Simulation summary

Within r²SCAN, Mg5PdAg2 [Pbam] is found to have an ε_2^inter(0.5 eV) of 60, an ε_2^inter(0.75 eV) of 24, an ε_2^inter(1 eV) of 22, an ε_2^inter(1.25 eV) of 22, an ε_2^inter(1.5 eV) of 23 and an ε_2^inter(2 eV) of 11.

Within HSE, Ce₂ThO₆ [I4/mmm] is found to have a calculated minimum vertical gap between the valence and conduction bands of 3.49 eV, a calculated band-gap energy (incl. SOC) of 3.29 eV and a calculated minimum direct band gap with spin-orbit coupling of 3.36 eV.

Within r²SCAN, Y₄Ru₃In [P4/mmm] is found to have an elastic shear modulus of 42.1 GPa, a Young's modulus of 111 GPa, a Poisson ratio (ν) of 0.32, a crystallographic density D_x of 7.58 g/cm3, a B of 102 GPa and an A_U of 0.05.

Bi₂Se₂S [R3̄m] was studied in r2SCAN+rVV10, where its centre of gravity of the occupied S 3p states with respect to the top of the valence band equals -2.74 eV.

Within r²SCAN, MnPdAu [Cm] (remark: metallic, and in good metals electrons carry most of the heat) is found to have a B/G of 2.98, a speed of longitudinal sound waves of 4.04 km/s, a S-wave velocity V_S of 1.95 km/s, an average acoustic velocity of 2.19 km/s, a T_D of 260 K and a lower limit of lattice thermal conductivity of 0.70 W/mK.

AgCuNp2O8 [P-1] was studied in r²SCAN, where its electron DOS effective mass equals 6.6 mₑ, its N_C (300 K) equals 4.3e+20 per cm³, its energy distance to the next-lowest conduction band with the same spin orientation equals 0.33 eV, its hole eff. mass equals 9.6 mₑ, its DOS effective mass m*_DOS (holes) equals 13 mₑ and its valence band effective density of states N_v at 300 K equals 1.1e+21 per cm³.

Y3Sc3ReTe2 [P-62m] was studied in r²SCAN, where its bare Drude plasma energy equals 1.76 eV, its lowest of the three principal unscreened plasma energies equals 1.64 eV, its lowest-energy plasmon equals 15.06 eV, its solar absorptance at zero transmittance equals 49 %, its luminous transmittance of a 10 nm thick film equals 28 % and its width of the hyperbolic frequency range equals 0.00 eV.

Within r2SCAN+U, MoO(PO₄) [Pnma] is found to have an energy above the convex hull of 8 meV atom⁻¹ and a crystallographic density D_x of 3.83 g/cm3. In the lab, MoO(PO4) (P4/n) shows a density of 4.06 g/cm³ (single crystal, directly measured density).

Pt₃RhSe₈ [R3̄m] was studied in r2SCAN+rVV10, where its DOS(E_F) equals 0.31 per eV per atom.

Within r2SCAN shifted to the HSE06 gap, Rb₂RhF₈ [C2/m] is found to have a zero-frequency electronic refractive index of 1.57, an electronic contribution to the dielectric constant of 2.45, an index of refraction at 589 nm of 1.62, a Δn (long-wavelength limit) of 0.120, a birefringence at 589 nm of 0.140 and an optical absorption edge at 1 μm⁻¹ (direct transitions only) of 2.35 eV.

Sr₅Sb₃O [I4/mcm] was studied in r2SCAN+rVV10, where its hole effective mass m_h* in the (001) plane equals 0.43 mₑ and its c-axis hole mass m_h,c equals 9.7 mₑ.

Sr₇Al₁₃ [P3̄m1] was studied in r²SCAN, where its elastic shear modulus equals 36.3 GPa, its Young's modulus equals 86.7 GPa, its Poisson ratio (ν) equals 0.20, its crystallographic density D_x equals 3.24 g/cm3, its B equals 47.4 GPa and its A_U equals 0.10.

MnPd3Pt4 [C2/m] was studied in r²SCAN, where its net magnetic moment μ equals 0.0 μB/atom.

CaLa₂YRh [P4/mmm] was studied in r²SCAN, where its Ca-site V_zz equals -0.07 ×10²¹ V/m², its calcium electric field gradient (EFG) asymmetry parameter equals 0.00, its magnitude of C_Q(Ca) equals 0.068 MHz, its highest Ca NQR frequency equals 0.015 MHz, its La-site V_zz equals 3.67 ×10²¹ V/m² and its lanthanum electric field gradient (EFG) asymmetry parameter equals 0.84.

Within r²SCAN, Sc₂ZrZn₅ [I4/mmm] is found to have a DOS(E_F) of 0.51 per eV per atom.

Within r²SCAN, FeZn₂Al [I4/mmm] (remark: metallic, and in good metals electrons carry most of the heat) is found to have a B/G of 1.89, a speed of longitudinal sound waves of 5.49 km/s, a S-wave velocity V_S of 3.06 km/s, an average acoustic velocity of 3.40 km/s, a T_D of 430 K and a lower limit of lattice thermal conductivity of 1.2 W/mK.